crystal, space group, case, method, remark, result
gaseous NCl2Br, -, name: bromodichloroamine, r²SCAN-D4//ωB97X-D3(BJ), this method's mean absolute error is over its lab check's limit, ionization energy without geometry relaxation 9.87 eV
bare rutile SnO2(110), -, "ordered monolayer of the phosphonic acid C18H39O3P (R-PO(OH)2 → RPO3H* + H*, R = octadecyl, H* on a surface anion)", BEEF-vdW on rev-vdW-DF2 geometries, "this kind of calculation missed its lab check; sensitive to the slab's thickness; at one density or more, not every molecule is bonded to the surface; at one density or more, protons moved, so the layer isn't quite the equation's product; at one density or more, a proton has passed between the heads, so the equation gives their average form", "surface coverage that minimizes the energy per molecule (out of 2.33, 3.11 and 4.66) 2.33 molecules/nm²"
Cu₂O(100) with 5.6×10¹⁴ cm⁻² bridging OH (copper native oxide model), -, "reaction O-H* + AlMe3 → O-AlMe2* + CH4 (AlMe3 = trimethylaluminium), 1.43 nm² cell", r²SCAN+rVV10, this method missed its lab check on barriers, barrier height measured from the adsorbed state 0.52 eV; energy of the transition state with respect to the separated reactants -0.91 eV
Mo, Im-3m, "free-standing 1.1 nm thick (100) film, 7 atomic layers, 300 K, current along [001]", RPBE on rescaled r²SCAN geometries, not checked against measurements; functionals differ widely on its moments, "ballistic conductance per unit width G/W 14.9 G₀/nm; area-normalized ballistic conductance 1.04 ×10¹⁵ S/m²; ballistic conductance per area normalized to the bulk value 0.834; conductivity ratio σ/σ_bulk assuming equal, constant relaxation times 0.442"
interstitial H atom in the vicinity of the a-Al₂O₃/a-InGaZn₄O₇ interface, -, "2.1 Å into the amorphous InGaZn4O7 from interface 2, bonded to 1 O at charge +1, bonded to 1 O at charge -1", HSE06, "one site in one model; the H stays a proton, with its electrons on the stack's own atoms; its depth differs with its charge", "net spin magnetic moment in charge state -1 0.00 μB; d(H–O), shortest bond of the H atom, q = -1 0.989 Å; IAO-based partial atomic charge on H at total charge -1 0.34 e"
clean Pt(111), -, "one impact of a neutral 6.8 eV Xe atom, incident at 45° from the normal, on a line that passes 0.88 Å from Pt at the top and 1.29 Å from Pt at the top, slab at 0 K", RPBE molecular dynamics, "not checked against measurements; one trajectory, not a mean", reflected Xe kinetic energy 3.86 eV; energy ratio E_1/E_0 of the scattered Xe projectile 56.8 %
isolated slab with 2 metal-atom layers built from bulk P21/c Hf₀.₅Zr₀.₅O₂ in the (111) orientation, -, "Hf and Zr in alternate planes, bare", r²SCAN+rVV10, not checked against measurements, average bond length d_avg of surface O coordinated to 2 metal atoms 2.00 Å; average net atomic charge (Bader) of surface oxygen with 2 cation neighbors -1.27 e; average bond length d_avg of surface O coordinated to 3 metal atoms 2.14 Å; average net atomic charge (Bader) of surface oxygen with 3 cation neighbors -1.33 e; average bond length d_avg of surface O coordinated to 4 metal atoms 2.21 Å; average net atomic charge (Bader) of surface oxygen with 4 cation neighbors -1.33 e
CuAu-ordered AlGaAs₂, P4̄m2, "W-on-Ga substitution, an ordered alloy", HSE06, -, "E_ZPL (hole capture, initial charge 0) 1.13 eV; relaxation energy for hole capture in charge state 0 0.12 eV; emission peak energy for radiative hole capture in charge state 0 1.01 eV; emission linewidth at 300 K for hole capture by the 0 charge state 0.18 eV"